Task: estimate the r2SCAN result for the (010) surface of Nb5Ni in Cmmm (13.2 Å film).
Answer: vacuum work function 4.54 eV

Task: estimate the HSE03 result for Ga9Ag3Au10In2La6 in No. 5 (two solute atoms near each other) (remark: doubtful: it includes the strain energy of another functional's geometry).
Answer: pair interaction energy (negative = attractive) 0.149 eV

Q: What does PET-OMat-S (machine-learned potential) give for V7Ti5 in No. 164?
A: The second-order elastic constant C44 is 7.75 GPa, the VRH Poisson's ratio is 0.444, the speed of sound (longitudinal, polycrystalline) is 5.125 km/s, the transverse wave speed cT in a polycrystalline solid is 1.631 km/s and the ΘD (elastic) is 223.0 K.

Q: What does LDA give for K2Cd2STeSe in Cm (remark: doubtful: it includes the strain energy of another functional's geometry)?
A: The formation energy is -0.82 eV atom⁻¹.